Computed values

r2SCAN+rVV10 run on a-SiO2 terminated by OH at an areal density of 4.1 nm⁻², band of the twist of CH2 bonded to two C (mixed with the rock of CH3 bonded to C; bend of CH bonded to two C and Ru; one mode per cell) at the reacting site before the step O-H* + O-Ru(EtCp)* → (O)2Ru* + EtCpH (earlier: Ru(EtCp)(dmpd) binds at O-H and loses dmpd as Hdmpd; dmpd = 2,4-dimethylpentadienyl), 1.5 nm² surface cell (remark: such values missed their lab check in r2SCAN+rVV10; one small patch, and a learned potential made the glass) finished: harm. freq. = 1287 cm⁻¹, harmonic band position after H → D exchange = 981 cm⁻¹
HSE06 ΔSCF on r2SCAN geometries run on In2O3 (amorphous), O atom (neighbours In at 2.15 Å (which has 5 O), In at 2.16 Å (6 O), In at 2.18 Å (6 O), In at 2.42 Å (5 O); 2.75 Å from the defect) at an O vacancy (charge 0; the missing O was bonded to 4 In; nearest metals In at 1.8 Å, In at 1.9 Å, In at 2.2 Å, In at 2.9 Å and In at 3.5 Å) (remark: not checked against measurements; a learned potential made the glass; it may ionize in a larger cell) finished: ΔBE(O 1s) relative to the O mean in the defect-free film = -0.06 eV
DD-PBE0 on HSE06 geometries run on wurtzite AlN in P63mc, Ge on Al's site next to a vacancy of N, charge +1, spin 1/2, about Cs symmetry, nucleus: Al with 3 N at 1.86 to 1.89 Å, 3.11 Å from the atom with the most spin, mean of 2 alike (remark: the isotropic part lacks core polarization) finished: a_iso(²⁷Al) = 110 MHz, b(²⁷Al) = (A_∥ − A_iso)/2 = 9.97 MHz
HSE06 on r2SCAN geometries run on amorphous In-Ga mixed oxide with a molar In-to-Ga ratio of 3:1, O atom (bonded to 3 In and 1 Ga; 3.23 Å from the defect) at an O vacancy holding one H (charge +1; as H on metal; the missing O was bonded to 4 In; nearest metals In at 2.2 Å, In at 2.3 Å, In at 2.3 Å, In at 2.4 Å and In at 3.6 Å) (remark: such values missed their lab check; a learned potential made the glass) finished: C_Q(¹⁷O) = -1.95 MHz
PW6B95-D3(BJ)//ωB97X-D3(BJ) run on intermediate of the gas-phase ligand exchange Ir(hfac)(CO)2 + Si2H6 → IrH(CO)2 + CF3C(O)CHC(CF3)OSiH2SiH3, singlet, whose only reacting bonds are the old Ir-O and the new Ir-H; hfac: hexafluoroacetylacetonate (remark: not checked against measurements) finished: 298 K enthalpy referenced to the isolated reactants = -36.3 kJ mol⁻¹
G0W0@ωB97X-D3(BJ)//ωB97X-D3(BJ) run on gaseous TaCl3(OEt), name: trichloro(ethoxo)tantalum (remark: not checked against measurements) finished: electron binding energy of occupied level 1, numbered downward from the highest with degenerate levels taken together = 7.1 eV, electron binding energy of occupied level 2, numbered downward from the highest with degenerate levels taken together = 11.4 eV, electron binding energy of occupied level 3, numbered downward from the highest with degenerate levels taken together = 11.6 eV, electron binding energy of occupied level 4, numbered downward from the highest with degenerate levels taken together = 12.1 eV, electron binding energy of occupied level 5, numbered downward from the highest with degenerate levels taken together = 12.2 eV, electron binding energy of occupied level 6, numbered downward from the highest with degenerate levels taken together = 12.4 eV
ωB97M-V/SMD//B3LYP-D4 run on wet-etch step in which HF2⁻, with NH4⁺ present, breaks the Si-Si bond of SiF2-Si on an edge of a ten-atom silicon cluster terminated by H (cluster model of the (100) Si face), in aqueous solution, 3 additional explicit water molecules, 1 M preassociated etchant, associative pathway (remark: this method missed its lab check) finished: free energy of the pre-reaction complex with respect to the isolated reactants at 25 °C = 23.1 kJ mol⁻¹, free energy of the Si–F bond-forming transition state TS1 relative to the isolated reactants at 25 °C = 24.4 kJ mol⁻¹, Gibbs free energy at 25 °C of adduct intermediate Int1 referenced to the infinitely separated reactants = 3.8 kJ mol⁻¹, free energy of intermediate 2, with the bond cleaved and a new group on the centre, relative to the isolated reactants at 25 °C = 33.6 kJ mol⁻¹, Gibbs free energy of TS3 (Si–O bond formation with H transfer) relative to the separated reactants at 25 °C = 47.6 kJ mol⁻¹, G_rel of the product complex (25 °C, reference: infinitely separated reactants) = -121.8 kJ mol⁻¹
HSE run on an O vacancy near the interface of amorphous SiO2 on amorphous InGaZnO4 (model 2), 1.7 Å into the amorphous SiO2 from interface 1 (remark: one site in one model; one charge is only metastable; a nearby site is lower; a lower state of another sort isn't counted; includes a wider rearrangement of the stack; this method missed its lab check) finished: (+2/+1) charge transition level above the VBM of amorphous InGaZnO4 = 2.67 eV
r2SCAN on HSE06 geometries run on wurtzite GaN in P63mc, #186, Au at an interstitial site, charge 0, spin 1/2, about C1 symmetry, nucleus: Au with 2 N at 1.99 to 2.04 Å and 5 Ga at 2.29 to 2.69 Å, part of the defect, 2.29 Å from the atom with the most spin (remark: transition-metal guests' couplings missed their lab check) finished: isotropic HFCC of gold-197 = 14.5 MHz, b(¹⁹⁷Au) (A_∥ = A_iso + 2b) = 0.70 MHz
DFT-LDA run on B3-type GaN with cation-site occupancies of 12.5% Be and 12.5% Si, 0 GPa, Ga36Be6Si6N48 quasirandom supercell, single configuration (remark: not checked against measurements) finished: lattice parameter a = 4.354 angstrom
HISS run on oxygen vacancy near the interface between amorphous Al2O3 and ZnO(11-20), in ZnO, 2.4 Å from interface 2, bonded to 4 Zn atoms (remark: one site in one model; shallow levels aren't counted) finished: most stable defect charge state with the Fermi energy at the valence-band maximum of ZnO = 2 e, charge state with the lowest formation energy for E_F at the CBM of ZnO = 0.00 e
RPBE on rescaled r2SCAN geometries run on Ti in P63/mmc, #194, freestanding (10-10) thin film (t = 0.76 nm), thickness 6 atomic layers, two Ti-terminated surfaces, each cut 0.85 Å above the underlying layer, T = 300 K, I ∥ [1-210] (remark: not checked against measurements; a lower magnetic state may have been missed; the relaxation wasn't fully converged; functionals differ widely on its moments) finished: ballistic conductance per unit width at E − E_F = -0.2 eV = 7.64 G₀/nm, ballistic conductance per unit width at E − E_F = -0.1 eV = 8.46 G₀/nm, ballistic conductance per unit width at E − E_F = +0.1 eV = 8.88 G₀/nm, ballistic conductance per unit width at E − E_F = +0.2 eV = 9.34 G₀/nm
rev-vdW-DF2 run on gaseous AlC15H34NO, the monomer of Al2(C7H16NO)2(tBu)4 (C7H16NO has SMILES CC(C)(C)NCCC[O-]), from the crystal with space group C2/c, 4 formula units per primitive cell, hypothetical packing copied from the Ga analogue, an ordered model of a disordered crystal finished: dipole moment = 6.26 D
r2SCAN on HSE06 geometries run on monoclinic Ga2O3, pair made of a substitutional Ti impurity at the Ga site and a substitutional Ge impurity at the Ga site, charge +1, spin 1/2, on the Ga site with 4 O at a mean 1.84 Å and the Ga site with 6 O at a mean 2.00 Å, about C1 symmetry, nucleus: Ge with 4 O at 1.75 to 1.77 Å, part of the defect, 3.34 Å from the atom with the most spin (remark: rough, as it's sensitive to the k-mesh; the isotropic part lacks core polarization) finished: isotropic ⁷³Ge hyperfine constant = -15.4 MHz, uniaxial part (A∥ − A_iso)/2 of the Ge-73 hyperfine tensor = -0.27 MHz
rev-vdW-DF2 run on SiH3CH3 adsorbed on Si-terminated Mo3Si(110) precovered with 17.7 F per nm², supercell area of 1.35 nm² (remark: the surface itself rearranges) finished: intramolecular C–H bond length of the adsorbed species = 1.10 angstrom, intramolecular C–Si bond length of the adsorbed species = 1.88 angstrom, longest Si–H bond in the adsorbed species = 1.50 angstrom
r2SCAN + Kubo-Greenwood on PBEsol geometries run on AlCo in Pm-3m, #221, carbon atoms inserted at random interstitial positions, 11.8 per 100 host sites, ferromagnetic initial configuration, static lattice, directionally averaged (remark: not checked against measurements; a cell changed shape, which a film might not allow; not fully relaxed; this functional tends to overestimate metals' moments) finished: spin-resolved residual resistivity for spin aligned with the starting magnetization = 280 μΩ·cm, single-spin-channel residual resistivity ρ_0 (spin antiparallel to the initial magnetisation) = 440 μΩ·cm